Simulation summary

| Crystal | Case | Theory | Remark | Segregation energy from a substitutional site in bulk Cu (negative if bound) [eV] |
|---|---|---|---|---|
| Sb at the Σ5 (210)[001] symmetric tilt grain boundary in fcc Cu | substituting on the most open Cu site, one solute atom per 0.86 nm² | r²SCAN | this method missed its lab check | -0.93 |